Task: estimate the GGA-PBEsol result for LaAg2Zn (11-20) (R-3m, no. 166) (thickness t = 11.4 Å).
Answer: E_surf 1.05 J/m^2

Task: estimate the DFT-LDA result for ordered HfAs0.5P0.5 (11-20) (P6_3/mmc, no. 194) (thickness t = 7.4 Å) (remark: doubtful: it includes the strain energy of another functional's geometry).
Answer: E_surf 2.04 J/m^2

Q: What does rMS-RPBEl give for Pd5AuAl6 (001) (P2/m, no. 10) (thickness t = 19.5 Å) (remark: doubtful: it includes the strain energy of another functional's geometry)?
A: The E_surf is 1.30 J/m^2.

Q: What does HSE06 hybrid DFT give for ordered Cs0.5Rb0.5LaO2 (11-20) (P-6m2, no. 187) (thickness t = 5.6 Å)?
A: The E_surf is 0.71 J/m^2.

Task: estimate the DFT-LDA result for the (11-20) surface of VMo2CrN4 (P3m1) (5.5 Å film) (remark: doubtful: it includes the strain energy of another functional's geometry).
Answer: E_surf 3.02 J/m^2

Task: estimate the r²SCAN+D4 result for AgZn4 (110) (C2/m, no. 12) (thickness t = 10.5 Å).
Answer: E_surf 1.01 J/m^2

Task: estimate the HISS result for AgAl (001) (Fd-3m, no. 227) (thickness t = 4.0 Å) (remark: doubtful: it includes the strain energy of another functional's geometry).
Answer: E_surf 1.04 J/m^2

Task: estimate the PET-OMat-S+D3(BJ) (machine-learned potential) result for RbKAuAs (110) (Ama2, no. 40) (thickness t = 7.3 Å).
Answer: E_surf 0.57 J/m^2

Task: estimate the r²SCAN+rVV10 result for the (10-11) surface of Co3Sn4 (R-3m) (10.3 Å film).
Answer: E_surf 1.42 J/m^2

Task: estimate the r2SCAN meta-GGA result for YZrCo2 (110) (P4/mmm, no. 123) (thickness t = 6.8 Å) (remark: doubtful: it includes the strain energy of another functional's geometry).
Answer: E_surf 1.66 J/m^2

Task: estimate the r2SCAN meta-GGA result for MnCo3Ga2 (010) (Cmmm, no. 65) (thickness t = 17.8 Å) (remark: doubtful).
Answer: E_surf 1.39 J/m^2

Task: estimate the r²SCAN+rVV10 result for KZnP (11-20) (P-6m2, no. 187) (thickness t = 10.1 Å).
Answer: E_surf 0.71 J/m^2

Q: What does GGA-PBEsol give for La6ZnIn (100) (I4/mmm, no. 139) (thickness t = 13.2 Å)?
A: The E_surf is 0.79 J/m^2.

Q: What does HSE06 hybrid DFT give for BaAgI3 (001) (C2/m, no. 12) (thickness t = 20.3 Å)?
A: The E_surf is 0.14 J/m^2.

Q: What does r2SCAN meta-GGA give for InGaAlSb3 (010) (Amm2, no. 38) (thickness t = 8.7 Å) (remark: doubtful: it includes the strain energy of another functional's geometry)?
A: The E_surf is 0.40 J/m^2.

Task: estimate the WC result for the (0001) surface of IrCu2 (P-3m1) (18.8 Å film) (remark: doubtful: it includes the strain energy of another functional's geometry).
Answer: E_surf 1.94 J/m^2

Task: estimate the PET-OMat-S (machine-learned potential) result for TiVC (110) (I4_1md, no. 109) (thickness t = 4.3 Å).
Answer: E_surf 1.98 J/m^2

Q: What does GGA-PBEsol give for the (100) surface of CaRh2GaGe (P4/nmm) (6.2 Å film)?
A: The E_surf is 1.39 J/m^2.

Q: What does WC give for Hf2FeIn (110) (P4/mmm, no. 123) (thickness t = 10.7 Å) (remark: doubtful: it includes the strain energy of another functional's geometry)?
A: The E_surf is 1.64 J/m^2.

Task: estimate the SG4 result for PtCu2Al (010) (C2/m, no. 12) (thickness t = 8.3 Å) (remark: doubtful: it includes the strain energy of another functional's geometry).
Answer: E_surf 2.09 J/m^2

Q: What does PET-OMAD-S (machine-learned potential) give for the (100) surface of AgSbS2 (Pnma) (9.3 Å film)?
A: The E_surf is 0.33 J/m^2.

Q: What does PET-MAD-S 1.6+D3(BJ) (machine-learned potential) give for the (110) surface of Cu2HfS3 (C2/m) (3.6 Å film)?
A: The E_surf is 0.71 J/m^2.

Q: What does r²SCAN+D3(BJ) give for the (010) surface of CaScCuSe3 (P21/m) (7.7 Å film)?
A: The E_surf is 0.95 J/m^2.

Task: estimate the r²SCAN+rVV10 result for Mo2CoNiSi2 (11-20) (R3m, no. 160) (thickness t = 3.9 Å).
Answer: E_surf 2.28 J/m^2